{"compound": "B1 Li1 O5 V2", "space_group": "P21/c, #14", "method": "r2SCAN+U", "largest spin moment within a sphere [μB]": 1.50, "best other order less best altermagnet [meV per magnetic atom]": -7.1}
{"compound": "Be1 Se4 Zn3", "space_group": "I-42m, #121", "method": "DFT-r2SCAN", "electron density of states mass [m_e]": 0.16, "effective density of conduction states at 300 K [per cm³]": 1.7e+18, "distance to the next conduction band [eV]": 0.73, "hole mass [m_e]": 0.65, "hole density of states mass [m_e]": 1.5, "effective density of valence states at 300 K [per cm³]": 4.6e+19}
{"compound": "Cu5 Ru1 Zn6", "space_group": "Immm, #71", "method": "DFT-r2SCAN", "unscreened plasma energy of free electrons [eV]": 5.32, "least unscreened plasma energy over polarisations [eV]": 4.15, "lowest plasmon [eV]": 13.48, "plasmonic quality −ε1/ε2 at 633 nm": 0.82, "sunlight absorbed by an opaque piece [%]": 29, "daylight through a 10 nm film [%]": 27}
{"compound": "Ru1 Sc1 Zn4", "space_group": "F-43m, #216", "method": "DFT-r2SCAN", "electrons per atom (filled shells, Sc 3d)": 2.2, "band centre from the Fermi level (filled shells, Sc 3d) [eV]": -1.50, "electrons per atom (filled shells, Ru 4d)": 7.8, "band centre from the Fermi level (filled shells, Ru 4d) [eV]": -1.36, "electrons per atom (filled shells, Zn 3d)": 9.9, "band centre from the Fermi level (filled shells, Zn 3d) [eV]": -7.31}
{"compound": "Cu2 Ni3 Ti2", "space_group": "C2/m, #12", "method": "DFT-r2SCAN", "permittivity at 633 nm (ε1)": 11, "permittivity at 633 nm (ε2)": 30}
{"compound": "Bi2 Ge1 S4", "space_group": "Pnma, #62", "method": "DFT-HSE06", "calculated band gap [eV]": 1.37}
{"compound": "Co1 Cu1 F5", "space_group": "C2/c, #15", "method": "r2SCAN+U", "mean Bader charge (Cu) [e]": 1.46, "mean Bader charge (Co) [e]": 2.03, "mean Bader charge (F) [e]": -0.70}
{"compound": "Y2CuGa3", "space_group": "Fmmm", "method": "DFT-r2SCAN", "states at the Fermi level [per eV per atom]": 0.47}